Calculated properties

Formula & Space group & System & Functional & Remark & Result \\
\hline
tetragonal K₂NaAuO & P4/mmm & - & MACE-MPA-0 (machine-learned potential) & - & lowest zone-center optical phonon frequency (negative if imaginary) 30.46 cm-1 \\
HfS3 & P21/m & +3.6% shear strain between [100] and [010] & r²SCAN+D3(BJ) & - & lowest zone-center optical phonon frequency (negative if imaginary) 72.44 cm-1 \\
tetragonal LaCoP & I4₁md & - & r²SCAN & doubtful: a missing or small moment may come from starting with too little spin, or none & lowest zone-center optical phonon frequency (negative if imaginary) 80.93 cm-1 \\
tetragonal Be₂SnGeP₄ & I4̄ & (001) biaxial strain, ε = -0.5% & GGA-PBEsol & - & lowest zone-center optical phonon frequency (negative if imaginary) 111.1 cm-1 \\
orthorhombic InGaB₂N₄ & Amm2 & uniaxial [010] strain of +3.6% & r²SCAN & - & lowest zone-center optical phonon frequency (negative if imaginary) -274.5 cm-1; orientationally averaged electronic relative permittivity ε_r,∞ 5.948; n_∞ (orientational average) 2.439 \\
monoclinic Hg₂Pd₃ & C2/m & at the lattice parameters of Hg₂Ag₃ & GGA-PBEsol & - & lowest zone-center optical phonon frequency (negative if imaginary) 60.24 cm-1 \\
orthorhombic BaCaCdAs₂ & Cmc2₁ & - & PET-MAD-S 1.6 (machine-learned potential) & - & lowest zone-center optical phonon frequency (negative if imaginary) 57.45 cm-1; isotropic average of the lattice thermal conductivity tensor at 300 K 1.739 W/m·K; average lattice thermal conductivity of the isotopically pure crystal at 300 K 1.747 W/m·K \\
cubic AlIn₃P₄ & P4̄3m & uniaxial [111] strain of -1% & GGA-PBEsol & - & lowest zone-center optical phonon frequency (negative if imaginary) 63.32 cm-1 \\